Simulation summary

the gas-phase reaction Co(CO)2(NO)(PEt3) → Co(CO)2(NO) + PEt3 by PBE0-D3(BJ) → Co-P distance to the leaving ligand in the reactant 2.190 Å, total Wiberg-Mayer bond order to the leaving ligand 0.39, relaxed force constant of the bond that breaks 141 N/m, Bader charge on the leaving ligand in the reactant 0.29 e, electronic dissociation energy to unrelaxed fragments 212 kJ/mol
formation of NH$_{2}$* and HF* from NH$_{3}$* and F* on Ni-terminated δ-Ni$_{2}$Si(100), axes chosen so that b < a < c by harmonic transition-state theory on RPBE//rev-vdW-DF2 → log10 of the forward rate constant in s⁻¹ (200 °C, per site at unit coverages) 0.4, log10 of the forward rate constant in s⁻¹ (300 °C, per site at unit coverages) 2.5, log10 of the forward rate constant in s⁻¹ (400 °C, per site at unit coverages) 4.1, log10 of the backward rate constant in s⁻¹ (300 °C, per site at unit coverages) 11.3
Al-doped polar orthorhombic HfO$_{2}$ (Pca2₁) with Al on 12.5% of cation sites, compensating vacancies on 3.12% of O sites, and the dopants filling adjacent cation planes normal to b in turn, stress-free, Hf28Al4O62 cell, uniform polarization reversal with the polar and spacer layers swapping roles by DFT (r2SCAN) (remark: the same calculation in r2SCAN+rVV10 missed its lab check; includes an atom's hop to another site; another path to the same state is lower; real films switch at far lower fields) → intrinsic coercive field from the path's steepest slope (forward) 10.9 MV/cm, intrinsic coercive field from the path's steepest slope (backward) 11.1 MV/cm
interstitial H in amorphous In-Ga-Zn oxide (In:Ga:Zn = 2:2:1), mean over sites by DD-PBE0 (remark: a learned potential made the glass; leaves out levels buried in the valence band, so may be too shallow) → filled Kohn-Sham level of H relative to the conduction band minimum (charge -1) -2.93 eV
a free-standing (101) film of 6 cation layers cut from rutile (P42/mnm) SnO2, with 3 HF taken up on each face per 27 Å² cell by one-shot HSE06 on r2SCAN+rVV10 orbitals and geometries (remark: this method missed its lab check; some molecules are loosely bound and turn easily; sensitive to the arrangement of H; the k-mesh can miss a band edge) → ionisation energy (from the bulk band edge, mean of both faces) 9.72 eV
amorphous Al2O3 with 7.2 OH per nm², Al atom (bonded to 3 N, and to O of the surface) of intact adsorbed Al(NMe2)3, coverage 0.90 per nm² by r2SCAN ΔSCF on r2SCAN+rVV10 geometries (remark: its lab check passed, but had no case like this; one small patch, and a learned potential made the glass; the surface is metastable, as it has a lower form; at best metastable, as a reacted form is lower; a bond of the surface opens) → core-level Al 2p3/2 binding-energy shift (relative to the substrate's own line) -0.33 eV, initial-state part of the Al 2p3/2 shift (relative to the substrate's own line) -0.35 eV, final-state (screening) part of the Al 2p3/2 shift (relative to the substrate's own line) 0.02 eV
Cl in place of one Si atom 5.4 Å below the Si-terminated C49-TiSi2(021) surface, axes a < c < b by r2SCAN+rVV10 on rescaled rev-vdW-DF2 geometries (remark: the same calculation in rev-vdW-DF2 missed its lab check on pure metals; the real surface would probably be partly covered by its own adatoms) → substitution energy (Cl taken from gaseous HCl minus ½ H2, Si returned to solid Si) 2.83 eV
interstitial H in amorphous In-Ga-O with an In/Ga atomic ratio of 2/1 by DD-PBE0 (remark: a learned potential made the glass; not checked against measurements; some of its traps are shallow in r2SCAN, and may ionise in a larger cell) → standard deviation over samples of the transition level (+1/-1, between each charge's most stable site) 0.15 eV
gas-phase dissociative ionization e⁻ + Se(OH)(OiPr) → Se(OH)⁺ + OiPr + 2 e⁻ by CCSD(T)//ωB97X-D3(BJ) (remark: not checked against measurements) → thermochemical threshold energy at 0 K 11.75 eV
amorphous In-Ga-Zn oxide (In:Ga:Zn = 2:1:1), In atom (bonded to 5 O; 2.64 Å from the defect) at an O vacancy (charge +2; the missing O was bonded to 4 In; nearest metals In at 2.1 Å, In at 2.2 Å, In at 2.6 Å, In at 2.9 Å and In at 3.5 Å) by DFT (r2SCAN) (remark: such values missed their lab check, which had only other elements; a learned potential made the glass) → quadrupole coupling C_Q of ¹¹⁵In -241 MHz, field-gradient asymmetry η 0.89
the reaction BC* → B* + C* on Si-terminated CoSi2(111) by rev-vdW-DF2 → B-C distance in the transition state (breaking bond) 2.47 Å, magnitude of the transition state's imaginary frequency (rigid slab) 54 cm-1, net Bader charge on the adsorbate in the transition state -2.58 e, zero-point correction to the forward barrier -0.05 eV
the reaction WF2* + H* → WF* + HF* on Si-terminated tetragonal WSi2(112) by RPBE//rev-vdW-DF2 (remark: the saddle is only one stage's, and another may be higher; DFT didn't follow the whole path) → activation barrier from the separately adsorbed reactants 1.28 eV
B in place of Al at the 180° domain wall on (10-10) in wurtzite AlN, the zigzag inversion boundary IDB*, at +4% biaxial strain across the polar axis, charge 0, one defect per 94 Å² of wall, wall moving held flat by LDA on r2SCAN+rVV10 geometries (remark: not checked against measurements; the path didn't fully converge) → barrier for the wall to step through the defect (easier direction) 1.751 eV, barrier for the wall to step through the defect (harder direction) 1.811 eV, highest overall climb for the wall to pass the defect (easier direction) 1.880 eV, highest overall climb for the wall to pass the defect (harder direction) 1.881 eV
gas-phase negative ion formation via e⁻ + SiH$_{2}$ClI → SiH$_{2}$Cl + I⁻ by B2GP-PLYP-D3(BJ)//ωB97X-D3(BJ) (remark: not checked against measurements) → thermochemical threshold energy at 0 K 0.22 eV
alpha-quartz SiO$_{2}$ (No. 154), (B$_{\mathrm{Si}}$ + Sn$_{\mathrm{Si}}$) complex, charge 0, spin 1/2, about C1 symmetry, nucleus: Sn with 4 O at 1.90 to 1.97 Å, part of the defect, 1.97 Å from the atom with the most spin by r2SCAN on HSE06 geometries → net spin on the atom (in its Voronoi cell) -0.002 electrons
the gas-phase reaction SnMe3(OiPr) → SnHMe3 + Me2CO by r2SCAN-D4//PBE0-D3(BJ) (remark: not checked against measurements) → reaction enthalpy at 298 K 81.6 kJ/mol
vacuum-separated HfO$_{2}$ (101) slab containing 6 cation planes and constructed from the non-centrosymmetric orthorhombic structure (space group Pca2_1), polar axis c, bare by one-shot HSE06 on r2SCAN+rVV10 orbitals and geometries (remark: not checked against measurements; includes the effect of the field from its faces' net charge; it may have no barrier to the lower form; only metastable) → excess energy per surface area (mean of both faces, relative to the crystal) 1.933 J/m², energy relative to the bulk monoclinic (P21/c) phase 803.7 meV per cation
a-InGaZnO$_{4}$ at a low density of 4.75 g/cm³, In atom (with a share of the trapped electrons; neighbours O at 2.14, 2.16, 2.18, 2.33 and 2.41 Å; nearest metal In at 2.97 Å; 2.78 Å from the defect) at interstitial H (charge -1; as a hydroxyl; nearest metals Zn at 2.5 Å, In at 2.8 Å, Ga at 2.9 Å, In at 2.9 Å and Ga at 3.5 Å) by DFT (r2SCAN) (remark: such values missed their lab check, which had only other elements; a learned potential made the glass; it may ionize in a larger cell; metals trap two of the electrons, and in HSE06 such forms are almost never as stable as charge +1; includes a lasting rearrangement of the glass) → quadrupole coupling C_Q of ¹¹⁵In 216 MHz, field-gradient asymmetry η 0.32
gas-phase reaction SiCl3CH2CHCH2 → CH2CHCH2Cl + SiCl2 by r2SCAN-D4//PBE0-D3(BJ) (remark: the same calculation in ωB97M-V missed its lab check on main-group barriers; the saddle lies below the separated products) → activation enthalpy at 298 K (one step) 313.5 kJ/mol
elementary step SiH$_{2}$OC(CF$_{3}$)(CHC(CF$_{3}$)(O))* → SiH$_{2}$* + hfac* over Ru(0001), hfac: hexafluoroacetylacetonate by RPBE//rev-vdW-DF2 (remark: not checked against measurements) → reaction energy (each species adsorbed separately) -0.08 eV
Si4O5N2 on Si(001), N atom (bonded to 3 Si at 1.69 to 1.78 Å; 0.6 Å into the Si from the interface) in a stack by HSE06 ΔSCF (remark: atoms' shifts narrowly missed their lab check; one small model of the interface; includes this model's interface dipole) → core-level N 1s binding-energy shift (relative to the mean line inside the amorphous Si4O5N2) -0.91 eV
3R-MoS2 (R3m), Ru on Mo's site by r2SCAN+rVV10 with HSE06 band edges (remark: less sure for a partly filled d or f shell; a charge may not be stable) → transition level above valence band (+2/+1) 0.02 eV, transition level below conduction band (+2/+1) 1.41 eV
Y-substituted wurtzite Al$_{0.67}$Sc$_{0.33}$N (8.33% cation-site substitution), (0001) film at -1% biaxial strain, one quasi-random Al28Sc16Y4N48 cell by DFT (PBEsol) (remark: the same calculation in r2SCAN+rVV10 missed its lab check) → electromechanical coupling kt² 19.6 %
SrHfO$_{3}$ perovskite with 2 Y on Hf sites and 1 oxygen vacancy per 8 f.u., lowest arrangement found, stress-free, space group Pm, pseudocubic axes a ≤ b ≤ c by DFT-LDA (remark: the same calculation in r2SCAN+rVV10 missed its lab check) → soft-mode frequency along a 65 cm-1, soft-mode frequency along b 226 cm-1, soft-mode frequency along c 66 cm-1, soft-mode share of the ionic permittivity along a 0.20, soft-mode share of the ionic permittivity along b 0.10, soft-mode share of the ionic permittivity along c 0.08